DFT results

Bi4 S2 Se1 (0001) in R-3m by RPBE => energy of hydrogen adsorption with the revised Perdew–Burke–Ernzerhof (RPBE) functional 0.84 eV, adsorption energy of OH calculated with the RPBE functional 1.03 eV, RPBE ΔΔE_ads (H − OH) -0.19 eV
B1 Co1 W1 (210) in Pnma, slab: large by RPBE => energy of hydrogen adsorption with the revised Perdew–Burke–Ernzerhof (RPBE) functional -0.72 eV
Mn1 Pt4 (001) in P2/m by RPBE => energy of hydrogen adsorption with the revised Perdew–Burke–Ernzerhof (RPBE) functional -0.22 eV
Cs1 Ge6 Ni10 (001) in P4/mmm by RPBE => energy of hydrogen adsorption with the revised Perdew–Burke–Ernzerhof (RPBE) functional -0.13 eV
B3 Pd1 Sc1 (010) in Cmcm by RPBE => energy of hydrogen adsorption with the revised Perdew–Burke–Ernzerhof (RPBE) functional -0.49 eV, adsorption energy of OH calculated with the RPBE functional -0.19 eV, RPBE ΔΔE_ads (H − OH) -0.30 eV
Ni1 Sb1 Zn1 (111) in F-43m by RPBE => energy of hydrogen adsorption with the revised Perdew–Burke–Ernzerhof (RPBE) functional -0.17 eV
Mn2Ni3Al5 in C2/m, (113) surface, slab: large by RPBE => energy of hydrogen adsorption with the revised Perdew–Burke–Ernzerhof (RPBE) functional -0.32 eV, energy of nitrogen adsorption with the revised Perdew–Burke–Ernzerhof (RPBE) functional -0.87 eV, difference in energy of adsorption (H minus N) at the GGA-RPBE level 0.56 eV
As1 Fe2 Ge1 Mn2 (001) in Pmma, slab: large by RPBE => energy of hydrogen adsorption with the revised Perdew–Burke–Ernzerhof (RPBE) functional 0.34 eV, adsorption energy of CO calculated with the RPBE functional -0.95 eV, RPBE ΔΔE_ads (H − CO) 1.29 eV
hexagonal Fe3Ge (10-10), slab: large by RPBE => energy of hydrogen adsorption with the revised Perdew–Burke–Ernzerhof (RPBE) functional -0.49 eV, energy of nitrogen adsorption with the revised Perdew–Burke–Ernzerhof (RPBE) functional -0.20 eV, difference in energy of adsorption (H minus N) at the GGA-RPBE level -0.29 eV
Ni2 Sb1 Sn1 (011) in Pmma by RPBE => energy of hydrogen adsorption with the revised Perdew–Burke–Ernzerhof (RPBE) functional -0.32 eV
As1 Cu5 Pt6 (123) in Immm by RPBE => energy of hydrogen adsorption with the revised Perdew–Burke–Ernzerhof (RPBE) functional -0.40 eV, adsorption energy of CH3 calculated with the RPBE functional 0.75 eV, RPBE ΔΔE_ads (H − CH3) -1.15 eV
Ge4 Sc1 Ta1 (102) in Amm2 by RPBE => energy of hydrogen adsorption with the revised Perdew–Burke–Ernzerhof (RPBE) functional -0.06 eV
In3 Ir1 (100) in P4_2/mnm by RPBE => energy of hydrogen adsorption with the revised Perdew–Burke–Ernzerhof (RPBE) functional -0.69 eV, energy of sulfur adsorption with the revised Perdew–Burke–Ernzerhof (RPBE) functional -1.00 eV, difference in energy of adsorption (H minus S) at the GGA-RPBE level 0.31 eV
FeSi-type CoGe (110) by RPBE => energy of hydrogen adsorption with the revised Perdew–Burke–Ernzerhof (RPBE) functional -0.07 eV, energy of sulfur adsorption with the revised Perdew–Burke–Ernzerhof (RPBE) functional -0.94 eV, difference in energy of adsorption (H minus S) at the GGA-RPBE level 0.87 eV
Pd2Pt2Cu5Au11 in P4/mmm, (115) surface by RPBE => energy of hydrogen adsorption with the revised Perdew–Burke–Ernzerhof (RPBE) functional -0.42 eV, energy of oxygen adsorption with the revised Perdew–Burke–Ernzerhof (RPBE) functional 1.34 eV, difference in energy of adsorption (H minus O) at the GGA-RPBE level -1.75 eV
As3 Ge1 In1 Zn1 in Cm by RPBE (remark: relaxed again to a volume 9% larger than its try's) => energy of hydrogen adsorption with the revised Perdew–Burke–Ernzerhof (RPBE) functional -0.27 eV
CrB-type ScSi in Cmcm, (010) surface, slab: large by RPBE => energy of hydrogen adsorption with the revised Perdew–Burke–Ernzerhof (RPBE) functional -0.24 eV
Ge1 Ni3 Sn1 (001) in Pnma by RPBE => energy of hydrogen adsorption with the revised Perdew–Burke–Ernzerhof (RPBE) functional -0.48 eV, energy of chlorine adsorption with the revised Perdew–Burke–Ernzerhof (RPBE) functional -0.73 eV, difference in energy of adsorption (H minus Cl) at the GGA-RPBE level 0.25 eV
Pr2Co2Al in C2/c, (11-1) surface by RPBE => energy of hydrogen adsorption with the revised Perdew–Burke–Ernzerhof (RPBE) functional -0.58 eV, energy of nitrogen adsorption with the revised Perdew–Burke–Ernzerhof (RPBE) functional -1.22 eV, difference in energy of adsorption (H minus N) at the GGA-RPBE level 0.64 eV
In32 Pt1 Sb31 in Cm by RPBE (remark: relaxed again to a volume 9% larger than its try's) => energy of hydrogen adsorption with the revised Perdew–Burke–Ernzerhof (RPBE) functional -0.14 eV, adsorption energy of CO calculated with the RPBE functional -1.62 eV
Al4 Ir2 Mn1 (0001) in R-3m by RPBE => energy of hydrogen adsorption with the revised Perdew–Burke–Ernzerhof (RPBE) functional -0.33 eV
Al8 Mo1 W3 Zn4 (001) in P2_1/m, slab: large by RPBE => energy of hydrogen adsorption with the revised Perdew–Burke–Ernzerhof (RPBE) functional -0.38 eV
C3 N1 Ti4 (100) in Pm-3m, slab: large by RPBE => energy of hydrogen adsorption with the revised Perdew–Burke–Ernzerhof (RPBE) functional -0.15 eV
Fe3 Ni1 P3 (410) in Pnma by RPBE => energy of hydrogen adsorption with the revised Perdew–Burke–Ernzerhof (RPBE) functional -0.50 eV, adsorption energy of OH calculated with the RPBE functional -0.82 eV, RPBE ΔΔE_ads (H − OH) 0.31 eV